Crystal; Symmetry; System; Functional; Remark; Result
the gas-phase ion-pair formation e⁻ + CoOI → CoO⁺ + I⁻ + e⁻; -; -; B2GP-PLYP-D3(BJ)//ωB97X-D3(BJ); not checked against measurements; Eth (thermochemical, 0 K) 8.69 eV
O_i in a-In-Zn-O (In:Zn = 1:5); -; site hosting a peroxo group at defect charge 0, one O having Zn and In neighbors at 2.05 and 2.39 Å respectively, its partner two Zn at 2.03 and 2.22 Å; r²SCAN; "a learned potential made the glass; not checked against measurements, and a related check on crystals missed; a single hole may be bound too weakly; one site in one model"; effective two-electron correlation energy (U_eff) -0.69 eV
non-crystalline SiO2 carrying 4.1 Si-CH3 terminations per nm² of surface; -; "C atom (in a molecule with no bond to the surface; bonded to 3 H and C; one of 4 alike) of intact adsorbed SiH2(NEt2)2, adsorbed at an areal density of 0.69/nm²"; HSE06 ΔSCF on r2SCAN+rVV10 geometries; "not checked against measurements; one small patch, and a learned potential made the glass"; core-level C 1s binding-energy shift (relative to C bonded to 3 H and C in gaseous SiH2(NEt2)2) -1.09 eV
substitutional N at the O site in a-InGaZnO with In:Ga:Zn = 3:1:2; -; O site, first-shell In at 2.08, 2.16, 2.20 and 2.28 Å in the undefected cell; HISS; "a learned potential made the glass; not checked against measurements, and a related check on crystals missed; one site in one model"; "trap depth Ec − Et (+/-) 1.60 eV; trap level Et − Ev (+/-) 1.62 eV"
bare ruthenium(0001); -; "reaction [C6H6N]* + Ru(PhEt)(Et-chd) → [C6H6N]Ru(PhEt)* + Et-chd (Ru(PhEt)(Et-chd) = (1-ethyl-1,4-cyclohexadiene)(ethylbenzene)ruthenium) at a full inhibitor layer of aniline (bound by aniline → C6H6N* + ½ H2; 1.9 per nm²), less one molecule per cell,, 1.57 nm² of surface per supercell"; optB88-vdW//r2SCAN+rVV10; "not checked against measurements; a spectator ligand has slipped on or left its metal"; adsorbed-product state energy with respect to the isolated reactants -2.06 eV
CHNH2* dissociation to CHNH* + H* at the (321) surface of molybdenum; -; -; optB88-vdW//rev-vdW-DF2; the same calculation in rev-vdW-DF2 missed its lab check; ETS − EIS, with the adsorbed reactant as initial state 0.85 eV
δ-AuSn; P63/mmc; averaged over orientations, single crystal with fully diffuse surfaces; r2SCAN + spin-orbit coupling + a Boltzmann size-effect model; "not checked against measurements; its bulk resistivity comes from a calculation that missed its lab check"; "resistivity of a 5 nm wide square wire at 295 K 35.7 μΩ·cm; resistivity of a 10 nm wide square wire at 295 K 24.1 μΩ·cm; resistivity of a 20 nm wide square wire at 295 K 18.3 μΩ·cm; resistivity of a 50 nm wide square wire at 295 K 15.0 μΩ·cm"
neutral Rh atom interacting with a neutral Sb atom in vacuum; -; lowest-energy state found, zero impact parameter, as a function of c.m. collision energy; scalar-relativistic PBE0; not checked against measurements; "r_min at 1 eV 1.917 angstrom; r_min at 3 eV 1.838 angstrom; r_min at 10 eV 1.678 angstrom; r_min at 30 eV 1.479 angstrom; r_min at 100 eV 1.218 angstrom; r_min at 300 eV 0.965 angstrom"